Computed values

We ran r²SCAN with HSE06 band edges + a hydrogenic model with r²SCAN's band mass on a Si_Zn center in rhombohedral ZnInGaO4 (zinc indium gallium oxide) [R3m] (dopant-favourable growth limit, (Δμ_Si, Δμ_Zn) = (-3.15, -0.21) eV with respect to the elements) (remark: not checked against measurements) and found that its defect formation energy ΔHD,q (q = +1, EF = EV) is -2.29 eV and its defect formation energy ΔHD,q (q = 0, EF = EV) is 0.70 eV. We ran r²SCAN+rVV10 with HSE06 band edges on a P_S center in CdI2-type HfS2 (dopant-favourable growth limit, (Δμ_P, Δμ_S) = (0, -1.04) eV with respect to the elements) (remark: not checked against measurements) and found that its defect formation energy ΔHD,q (q = +3, EF = EV) is 0.90 eV, its defect formation energy ΔHD,q (q = +2, EF = EV) is 1.31 eV, its defect formation energy ΔHD,q (q = 0, EF = EV) is 1.88 eV, its defect formation energy ΔHD,q (q = -1, EF = EV) is 2.46 eV and its formation energy ΔEf with the Fermi level at the center of the bandgap is 1.53 eV. We ran r²SCAN with HSE06 band edges on an As_Mg center in MgAl2O4 spinel (dopant-favourable growth limit, (Δμ_As, Δμ_Mg) = (0, -4.07) eV with respect to the elements) (remark: not checked against measurements) and found that its defect formation energy ΔHD,q (q = +2, EF = EV) is -3.53 eV, its defect formation energy ΔHD,q (q = +1, EF = EV) is -0.89 eV, its defect formation energy ΔHD,q (q = 0, EF = EV) is 3.87 eV, its defect formation energy ΔHD,q (q = -1, EF = EV) is 9.62 eV and its formation energy ΔEf with the Fermi level at the center of the bandgap is 2.71 eV. We ran r²SCAN with HSE06 band edges on interstitial Cl in ScAl7N8 [Cm] (an ordered alloy, in the growth that favours it most, with chemical potentials relative to the elements of -2.15 eV for Cl) (remark: a lower state may be missing; not converged with the cell's size; the host itself is unstable; the chemical potentials are unsure; an unsure finite-size correction; not checked against measurements) and found that its defect formation energy ΔHD,q (q = +5, EF = EV) is 2.62 eV and its defect formation energy ΔHD,q (q = +4, EF = EV) is 2.46 eV. We ran r²SCAN with HSE06 band edges + a polaron self-interaction correction on Na on In's site in bixbyite In2O3 [Ia-3] (on the 24d site with 6 O neighbours at a mean 2.19 Å, in the growth that favours it most, with chemical potentials relative to the elements of -2.34 eV for Na and -2.98 eV for In) (remark: not checked against measurements) and found that its defect formation energy ΔHD,q (q = -1, EF = EV) is 5.12 eV. We ran HSE06 on a Cl_i center in bixbyite Dy2O3 (atoms exchanged with reservoirs of the pure elements) (remark: a lower state may be missing; the guest's 4f shell is frozen; not checked against measurements) and found that its defect formation energy ΔHD,q (q = +1, EF = EV) is 1.77 eV. We ran r²SCAN with HSE06 band edges on a Si_F center in α-AlF3 [R-3c] (dopant-favourable growth limit, (Δμ_Si, Δμ_F) = (0, -5.17) eV with respect to the elements) (remark: not checked against measurements) and found that its defect formation energy ΔHD,q (q = +1, EF = EV) is -0.84 eV, its defect formation energy ΔHD,q (q = 0, EF = EV) is 6.18 eV, its defect formation energy ΔHD,q (q = -1, EF = EV) is 14.60 eV, its defect formation energy ΔHD,q (q = -2, EF = EV) is 24.05 eV and its formation energy ΔEf with the Fermi level at the center of the bandgap is 4.41 eV. When a La_Ge center in triclinic ordered GeSe0.75S0.25 [P-1] (an ordered alloy, on the 2i site with 1 S + 2 Se neighbours at a mean 2.53 Å, in the growth that favours it most, with chemical potentials relative to the elements of -5.67 eV for La and 0 eV for Ge) is calculated with r²SCAN+rVV10 with HSE06 band edges (remark: not converged with the cell's size; not checked against measurements), the defect formation energy ΔHD,q (q = +1, EF = EV) is 0.57 eV and the formation energy ΔEf with the Fermi level at the center of the bandgap is 1.29 eV. When a Be_W center in 2H-WS2 [P63/mmc] (dopant-favourable growth limit, (Δμ_Be, Δμ_W) = (-2.47, -2.74) eV with respect to the elements) is calculated with r²SCAN+rVV10 with HSE06 band edges (remark: a lower state may be missing; not checked against measurements), the defect formation energy ΔHD,q (q = -1, EF = EV) is 4.67 eV, the defect formation energy ΔHD,q (q = -2, EF = EV) is 5.73 eV and the formation energy ΔEf with the Fermi level at the center of the bandgap is 3.88 eV. We ran r²SCAN with HSE06 band edges on a B_N center in orthorhombic Ta3N5 (tantalum nitride) [Cmcm] (occupying the 4c position with 4 neighbouring Ta at an average of 2.14 Å, chemical potentials -1.73 eV (B) and -1.02 eV (N) measured from their elemental values) (remark: not checked against measurements) and found that its defect formation energy ΔHD,q (q = +5, EF = EV) is -4.73 eV, its defect formation energy ΔHD,q (q = +3, EF = EV) is -1.25 eV, its defect formation energy ΔHD,q (q = +2, EF = EV) is 0.39 eV, its defect formation energy ΔHD,q (q = +1, EF = EV) is 2.58 eV, its defect formation energy ΔHD,q (q = -1, EF = EV) is 7.37 eV and its defect formation energy ΔHD,q (q = -2, EF = EV) is 8.57 eV. We ran r²SCAN with HSE06 band edges on Y on C's site in C [Fd-3m] (in the growth that favours it most, with chemical potentials relative to the elements of -1.45 eV for Y and 0.12 eV for C) (remark: not converged with the cell's size; not checked against measurements) and found that its defect formation energy ΔHD,q (q = +1, EF = EV) is 16.95 eV, its defect formation energy ΔHD,q (q = 0, EF = EV) is 18.12 eV, its defect formation energy ΔHD,q (q = -1, EF = EV) is 20.60 eV and its formation energy ΔEf with the Fermi level at the center of the bandgap is 17.95 eV. We ran r²SCAN with HSE06 band edges on a Ba_Mg center in MgO (magnesium oxide) (dopant-favourable growth limit, (Δμ_Ba, Δμ_Mg) = (-4.4, -4.85) eV with respect to the elements) (remark: not converged with the cell's size; not checked against measurements) and found that its defect formation energy ΔHD,q (q = 0, EF = EV) is 5.52 eV and its formation energy ΔEf with the Fermi level at the center of the bandgap is 5.52 eV. We ran r²SCAN with HSE06 band edges on interstitial Ag in β-Ga2O3 [C2/m] (in the growth that favours it most, with chemical potentials relative to the elements of 0 eV for Ag) (remark: a lower state may be missing; an unsure finite-size correction; not checked against measurements) and found that its defect formation energy ΔHD,q (q = +5, EF = EV) is -0.45 eV and its defect formation energy ΔHD,q (q = +3, EF = EV) is -0.60 eV. We ran r²SCAN with HSE06 band edges + a hydrogenic model with r²SCAN's band mass on a Si_i center in anatase TiO2 (best-case growth conditions for incorporation, μ_Si = -1.08 eV with the elemental standard state as zero) (remark: a lower state may be missing; not checked against measurements) and found that its defect formation energy ΔHD,q (q = +3, EF = EV) is -9.90 eV, its defect formation energy ΔHD,q (q = +2, EF = EV) is -6.31 eV, its defect formation energy ΔHD,q (q = +1, EF = EV) is -2.69 eV and its defect formation energy ΔHD,q (q = 0, EF = EV) is 0.94 eV. When Sb on Sn's site in rutile SnO2 [P42/mnm] (in the growth that favours it most, with chemical potentials relative to the elements of -0.57 eV for Sb and -1.69 eV for Sn) is calculated with r²SCAN with HSE06 band edges + a hydrogenic model with r²SCAN's band mass (remark: not checked against measurements), the defect formation energy ΔHD,q (q = 0, EF = EV) is 0.04 eV. When a W_i center in AlN (aluminum nitride) (best-case growth conditions for incorporation, μ_W = 0 eV with the elemental standard state as zero) is calculated with r²SCAN with HSE06 band edges (remark: a lower state may be missing; the guest may have taken a host atom's site; an unsure finite-size correction; not checked against measurements), the defect formation energy ΔHD,q (q = +5, EF = EV) is 1.11 eV and the defect formation energy ΔHD,q (q = +4, EF = EV) is 1.57 eV. When an Ag_i center in α-GeTe (best-case growth conditions for incorporation, μ_Ag = -0.08 eV with the elemental standard state as zero) is calculated with r²SCAN+rVV10 with HSE06 band edges (remark: a lower state may be missing; not checked against measurements), the defect formation energy ΔHD,q (q = +1, EF = EV) is 1.20 eV, the defect formation energy ΔHD,q (q = -1, EF = EV) is 2.25 eV and the formation energy ΔEf with the Fermi level at the center of the bandgap is 1.56 eV. We ran r²SCAN with HSE06 band edges on a Zr_B center in monoclinic Al7BN8 [Cm] (ordered alloy, under the most favorable growth conditions for the defect, Δμ_Zr = -1.84 eV and Δμ_B = -0.68 eV relative to the elemental phases) (remark: the host itself is unstable; the chemical potentials are unsure; not converged with the cell's size; not checked against measurements) and found that its defect formation energy ΔHD,q (q = +1, EF = EV) is -3.79 eV, its defect formation energy ΔHD,q (q = 0, EF = EV) is 0.46 eV, its defect formation energy ΔHD,q (q = -1, EF = EV) is 5.49 eV and its formation energy ΔEf with the Fermi level at the center of the bandgap is -1.24 eV. When a Ni_i center in trigonal Te (best-case growth conditions for incorporation, μ_Ni = -0.73 eV with the elemental standard state as zero) is calculated with r²SCAN+rVV10 with HSE06 band edges (remark: an unsure finite-size correction; a lower state may be missing; not checked against measurements), the defect formation energy ΔHD,q (q = +1, EF = EV) is 1.18 eV, the defect formation energy ΔHD,q (q = 0, EF = EV) is 1.32 eV and the formation energy ΔEf with the Fermi level at the center of the bandgap is 1.32 eV. We ran HSE06 on a Fe_i center in sinoite (Si2ON2) (atoms exchanged with reservoirs of the pure elements) (remark: a lower state may be missing; a hybrid suits this metal reservoir poorly; not checked against measurements) and found that its defect formation energy ΔHD,q (q = -3, EF = EV) is 20.95 eV. When a Sc_Ca center in fluorite CaF2 (dopant-favourable growth limit, (Δμ_Sc, Δμ_Ca) = (0, -1.35) eV with respect to the elements) is calculated with r²SCAN with HSE06 band edges (remark: the defect may not keep this charge in a larger cell; an unsure finite-size correction; not checked against measurements), the defect formation energy ΔHD,q (q = -3, EF = EV) is 29.03 eV. We ran r²SCAN with HSE06 band edges on an O_i center in c-BN (best-case growth conditions for incorporation, μ_O = -3.17 eV with the elemental standard state as zero) (remark: a lower state may be missing; not checked against measurements) and found that its defect formation energy ΔHD,q (q = +1, EF = EV) is 8.12 eV, its defect formation energy ΔHD,q (q = 0, EF = EV) is 9.73 eV, its defect formation energy ΔHD,q (q = -2, EF = EV) is 20.98 eV and its formation energy ΔEf with the Fermi level at the center of the bandgap is 9.73 eV. We ran r²SCAN with HSE06 band edges on a N_i center in cubic SrTiO3 [Pm-3m] (best-case growth conditions for incorporation, μ_N = -1.03 eV with the elemental standard state as zero) (remark: a lower state may be missing; not checked against measurements) and found that its defect formation energy ΔHD,q (q = +3, EF = EV) is 0.93 eV, its defect formation energy ΔHD,q (q = +2, EF = EV) is 2.14 eV, its defect formation energy ΔHD,q (q = 0, EF = EV) is 5.34 eV and its defect formation energy ΔHD,q (q = -1, EF = EV) is 7.49 eV. When an As_O center in ferroelectric orthorhombic HfO2 (4a Wyckoff site, 3 Hf + 1 O neighbours at a mean 2.21 Å, growth conditions most favourable to the defect, Δμ_As = -0.22 eV, Δμ_O = -4.64 eV) is calculated with r²SCAN with HSE06 band edges (remark: not checked against measurements), the defect formation energy ΔHD,q (q = +3, EF = EV) is -2.88 eV, the defect formation energy ΔHD,q (q = +2, EF = EV) is -0.31 eV, the defect formation energy ΔHD,q (q = +1, EF = EV) is 2.01 eV, the defect formation energy ΔHD,q (q = 0, EF = EV) is 5.19 eV, the defect formation energy ΔHD,q (q = -1, EF = EV) is 8.48 eV and the formation energy ΔEf with the Fermi level at the center of the bandgap is 5.05 eV.